Calculated properties

Q: What does r2SCAN on r2SCAN+rVV10 geometries give for a Cl atom (bonded to Zr; one of 4 alike) of intact adsorbed ZrCl4 on amorphous SiO2 with 4.1 OH per nm² (coverage 0.69 per nm²) (remark: one small patch, and a learned potential made the glass; the surface is metastable, as it has a lower form)?
A: The ground-state QTAIM charge of Cl is -0.66 e, the q_Bader(Cl) with the core hole (hole charge included) is 0.06 e, the gain in QTAIM electron population of the adsorbate due to the core hole (exaggerates the charge transfer) is 0.10 and the CLS_max − CLS_min for Cl 2p3/2 over like atoms (initial state) is 0.43 eV.

Q: What does DD-PBE0 give for an O vacancy in amorphous In-Ga-Zn oxide (In:Ga:Zn = 10:1:1) (177-atom sample no. 1) (remark: a learned potential made the glass; not checked against measurements)?
A: The percolation threshold energy for long-range hopping above the most stable site, charge state +2 is 1.38 eV.

Q: What does vdW-DF2 give for Ge(OEt)4 adsorbed on bare Cu(111) (coverage 0.67 per nm², reacted: split into GeC6H15O3 (on Cu) and C2H5O (on Cu), 1 Ge-O bond opened) (remark: the same calculation in r2SCAN+rVV10 missed its lab check; other products may be lower)?
A: The energy of reactive adsorption from the gas phase, negative for exothermic adsorption is -1.55 eV.

Q: What does PBE0-D3(BJ) give for the gas-phase reaction AlH2(tBu) → AlH2 + tBu?
A: The Al-C bond length to the leaving ligand in the reactant is 1.975 Å, the total Wiberg-Mayer bond order to the dissociating ligand is 0.78, the relaxed bond force constant k_relaxed for the bond that dissociates is 204 N/m, the total Bader charge of the departing ligand in the reactant complex is -0.74 e and the vertical bond dissociation energy, electronic energy only is 315 kJ mol⁻¹.

Q: What does r²SCAN give for the 9 non-hydroxyl O atoms (those within 4 Å of the defect) at interstitial H (charge +1; as a hydroxyl; nearest metals In at 2.6 Å, In at 2.6 Å, In at 2.7 Å, Ga at 2.8 Å and In at 3.0 Å) in amorphous oxide with a metal composition of In:Ga:Zn = 4:2:3 (remark: not checked against measurements; a learned potential made the glass; without the cell's charged background, about 0.2 eV higher per unit of positive charge)?
A: The mean initial-state ΔEB(O 1s) relative to the same atoms with no defect is 0.22 eV.

Q: What does PBEsol ΔSCF on r2SCAN+rVV10 geometries give for a Cl atom (in ClF, which has no bond to the surface; bonded to F) of reacted ClF3 (split into ClF (with no bond to the surface) and 2 × F (on Hf)) on HfO2 (amorphous, 6.7 surface OH per nm²) (at a coverage of 0.84/nm²) (remark: not checked against measurements; one small patch, and a learned potential made the glass; other products may be lower; less sure, as electrons probably drifted into a level that the hole pulls down)?
A: The EB(Cl 2p3/2) − EB(Cl 2p3/2 of Cl bonded to 3 F in gas-phase ClF3) is -7.74 eV.

Q: What does transition-state theory on PBE0-D3(BJ) on r2SCAN+rVV10 geometries give for one Xe atom in a-SiO2 (1 OH per 6 Si, Si36O75H6 supercell) (remark: not checked against measurements; the glass is a bond-switching model; uncertain by an order of magnitude or more; a real film may be far more permeable)?
A: The dilute-gas permeability at 25 °C (log10 of the value in mol/(m s Pa), median of 5 cells) is -46.5, the dilute-gas permeability at 200 °C (log10 of the value in mol/(m s Pa), median of 5 cells) is -34.5 and the dilute-gas permeability at 400 °C (log10 of the value in mol/(m s Pa), median of 5 cells) is -28.4.

Task: estimate the r2SCAN+rVV10//rev-vdW-DF2 result for the CH3NC(CH2)O adsorbate on Ru(10-11) (remark: the same calculation in rev-vdW-DF2 missed its lab check).
Answer: reaction energy of formation from gaseous CH4, H2O, NH3 and H2 2.10 eV

Q: What does r2SCAN ΔSCF give for an N atom (bonded to 5 Ti at 2.06 to 2.10 Å; 3.0 Å from the defect's centre; 4.3 Å into the electrode from the electrode's outer plane) at an N vacancy (4.3 Å into the electrode from the electrode's outer plane) in a stack of amorphous HfO2 between TiN(001) electrodes with 5.2 more O per nm² (remark: atoms' shifts narrowly missed their lab check; one small model of the interface; the stack has a lower, rebuilt form; includes a wider rearrangement of the stack)?
A: The ΔBE (N 1s, same atom, with defect minus without) is -0.67 eV.

Task: estimate the PBEsol at r2SCAN's lattice result for the H–Mg complex (H_i–Mg_Zn) in indium gallium zinc oxide (P2/m) (row-type Ga/Zn arrangement, net charge: +1, defect symmetry: C1).
Answer: d(H–O) at the defect 0.991 Å and H···O distance from the defect H atom to the nearest acceptor it points toward 1.935 Å

Task: estimate the PBEsol ΔSCF on r2SCAN+rVV10 geometries result for a surface Ti atom (bonded to 5 N, and to C of the adsorbate; level with the adsorbate-free surface's top heavy atom) beside intact adsorbed acetylacetone (enol) on clean TiN(100) surface (at a coverage of 0.86/nm²) (remark: its lab check passed, but had no case like this; its calibration, in a metal, may not carry over).
Answer: Ti 2p3/2 BE (vs. EF, one-point calibration to experiment) 454.87 eV

Task: estimate the LAK on r2SCAN geometries result for InP (F-43m) with Te on 1.56% of the P sites (3.1×10²⁰ cm⁻³) (periodic array of neutral dopants, at the undoped r2SCAN+rVV10 lattice, no spin-orbit coupling) (remark: the same calculation in HSE06 missed its lab check; the sampled k-points may miss some valleys).
Answer: EF − EV 2.323 eV, increase in the optical gap ΔEg,opt 0.805 eV, electron optical effective mass 0.280 m_e and unscreened plasma frequency 1.23 eV

Task: estimate the r2SCAN-D4//ωB97X-D3(BJ) result for the gas-phase dissociative electron attachment e⁻ + GaMe2(O2CH) → GaMe(O2CH) + CH3⁻ (remark: not checked against measurements).
Answer: minimum energy thermochemically required for the reaction at 0 K 3.21 eV

Task: estimate the r2SCAN-D4/SMD//B3LYP-D4 with no outer waters result for the aqueous conversion of [Bi(HO2)2(H2O)4]⁺ (roughly octahedral, singlet, ligand bound by 2 O, protonated at O ×2) to [Bi(HO2)2(H2O)3]⁺ (square pyramidal, singlet, ligand bound by 2 O, protonated at O ×2) (balanced by liquid water; ligand, in any protonation state: peroxide) (remark: not checked against measurements).
Answer: ΔG°(25 °C) 1.2 kJ mol⁻¹

Q: What does RPBE ΔSCF on r2SCAN+rVV10 geometries give for a surface Mo atom (bonded to H and 10 Mo; level with the adsorbate-free surface's top heavy atom; one of 3 alike) beside the adsorbed product of the step OH* → O* + H* (earlier: OH is adsorbed alone) on adsorbate-free Mo(110) (at a coverage of 0.89/nm²) (remark: the product may have lower forms)?
A: The Mo 3d5/2 BE (vs. EF, one-point calibration to experiment) is 227.66 eV and the Mo 3d5/2 binding energy shift relative to the substrate peak is -0.24 eV.

Q: What does r²SCAN give for Si_Al at the unstable stacking fault (USF) of the [001](110) slip system in ruthenium monoaluminide (Pm-3m) (remark: not checked against measurements; this method probably overstates the magnetism; the straight path's top, though a path that relaxes sideways is lower)?
A: The segregation energy at the site closest to the fault plane (negative = bound) is -0.210 eV.

Task: estimate the PBEsol on rescaled r2SCAN geometries (VASP) result for K interstitial at the (111) ISF in elemental silicon (Fd-3m) (charge state +1) (remark: not checked against measurements).
Answer: E_seg at the most favorable fault site, negative for attraction to the fault -1.473 eV

Q: What does ωB97M-V//ωB97X-D3(BJ) give for the gas-phase dissociative ionization e⁻ + C6H5Br → C6H4Br⁺ (SMILES Brc1[c]cccc1) + H + 2 e⁻ (parent molecule: bromobenzene)?
A: The minimum energy thermochemically required for the reaction at 0 K is 13.30 eV.

Task: estimate the transition-state theory on RPBE with r2SCAN+rVV10's prefactor result for one adsorbed rhodium atom on the (100) surface of Rh (remark: the same calculation in r2SCAN+rVV10 missed its lab check on barriers).
Answer: k_hop per path along the easiest direction (T = 25 °C) 0.0081 s⁻¹, k_hop per path along the easiest direction (T = 100 °C) 6.7 s⁻¹, k_hop per path along the easiest direction (T = 250 °C) 14000 s⁻¹ and k_hop per path along the easiest direction (T = 400 °C) 990000 s⁻¹

Task: estimate the r2SCAN+rVV10//rev-vdW-DF2 result for the reaction CH3NH* → CH2NH* + H* on Ru/Si-terminated CsCl-type RuSi(110) (remark: not checked against measurements).
Answer: reaction energy for separately adsorbed reactants and products 0.38 eV

Task: estimate the B2GP-PLYP-D3(BJ)//ωB97X-D3(BJ) result for the gas-phase dissociative ionization e⁻ + IrCp(SMe2) → IrCp⁺ + Me2S + 2 e⁻ (remark: not checked against measurements; a ground state's spin is unsure).
Answer: minimum energy thermochemically required for the reaction at 0 K 8.81 eV

Q: What does HSE06 on r2SCAN geometries give for an In atom (bonded to 5 O; 2.07 Å from the defect) at an O vacancy (charge +2; the missing O was bonded to 1 In and 3 Zn; nearest metals Zn at 1.9 Å, In at 2.1 Å, Zn at 2.2 Å, Zn at 3.1 Å and Zn at 3.2 Å) in amorphous indium zinc oxide with an atomic In:Zn ratio of 1:1 (remark: such values missed their lab check, which had only other elements; a learned potential made the glass)?
A: The quadrupole coupling constant C_Q of ¹¹⁵In is -343 MHz.

Task: estimate the scalar-relativistic r2SCAN result for an isolated pair of neutral Zr and Au atoms (lowest electronic state found, classical scattering by the repulsive part of the potential, by centre-of-mass energy) (remark: not checked against measurements).
Answer: transport cross section at 100 eV 5.14 Å², transport cross section at 300 eV 3.40 Å², transport cross section at 1000 eV 1.99 Å² and transport cross section at 3000 eV 1.11 Å²

Task: estimate the r2SCAN-D4//ωB97X-D3(BJ) result for the gas-phase dissociative ionization e⁻ + IrCp(PH3) → IrCp⁺ + PH3 + 2 e⁻ (remark: not checked against measurements).
Answer: minimum energy thermochemically required for the reaction at 0 K 9.11 eV

Q: What does r2SCAN + T-matrix and Boltzmann transport give for substitutional Ti on the Al site (Ti_Al) in w-aluminium nitride (charge q = 0, spin moment 1 μB, orientationally averaged) (remark: this method missed its lab check; leaves out scattering by the defect's spin or reorientation)?
A: The defect concentration at which κ_latt(300 K) is 10% below its defect-free value is 4.7e+18 cm^-3 and the defect concentration at which κ_latt(300 K) is 50% below its defect-free value is 8.7e+19 cm^-3.

Q: What does GGA-PBEsol give for diffusion of the Al vacancy along the coincidence interface of Al3Sc(111) with Ru(0001) (near-coincidence match 3:13, rotated through 16.1°, Ru layer strained in plane by 2.7% and 2.7%) (remark: the same calculation in r2SCAN missed its lab check; an idealized interface)?
A: The point-defect segregation energy from bulk Al3Sc (negative if exothermic) is -0.01 eV.

Q: What does HSE give for substitutional Cl on the C site (Cl_C) in 4H-carborundum (P6_3mc) (C(h) site, total magnetization 0 μ_B (q = +1) and 1 μ_B (q = 0)) (remark: the spin is unsure; a lower electronic state was found; such energies were too low in their lab check)?
A: The classical (Franck-Condon) emission energy for radiative electron capture at charge +1 is 0.07 eV, the vertical defect-to-conduction-band transition energy, initial charge 0 is 1.33 eV, the vertical emission energy for radiative hole capture at charge state 0 is 1.81 eV and the Franck-Condon photoionization energy for hole release from charge +1 is 3.07 eV.

Q: What does ωB97M-V//ωB97X-D3(BJ) give for the gas-phase dissociation Me2S⁺ → SMe + CH3⁺ (parent molecule: dimethyl sulfide) (remark: not checked against measurements)?
A: The dissociation energy D_0 is 4.28 eV.

Q: What does TASK on r2SCAN geometries give for GaN (P63mc) with Ge on 6.25% of the N sites (2.7×10²¹ cm⁻³) (periodic array of neutral dopants, at the undoped r2SCAN lattice, no spin-orbit coupling) (remark: not checked against measurements)?
A: The band velocity relative to the undoped band's (corrected for the array's band folding, valence band, at the level that one hole per dopant would reach) is 0.97, the unfolded VB spectral weight retention at the one-hole-per-dopant level is 55 %, the share of the band on Ge (valence band, at the level that one hole per dopant would reach) is 0.2 % and the share of the band on the replaced atom before doping (valence band, at the level that one hole per dopant would reach) is 4.8 %.

Task: estimate the RPBE//rev-vdW-DF2 result for SiBr2Cl2(ads) → SiBr2Cl(ads) + Cl(ads) on Si-terminated Mo5Si3(110).
Answer: ETS relative to the gas-phase reactant 1.02 eV

Q: What does RPBE//rev-vdW-DF2 give for NbI3(ads) → NbI2(ads) + I(ads) on Si-terminated NbSi2(10-12) (remark: this method puts whole depositions too far uphill; the surface itself rearranges)?
A: The reaction energy for separately adsorbed reactants and products is 0.03 eV.

Task: estimate the ωB97M-V//ωB97X-D3(BJ) result for the gas-phase dissociation IrCp(NMe3) → IrCp + NMe3 (remark: not checked against measurements).
Answer: ΔE_diss(0 K) 1.78 eV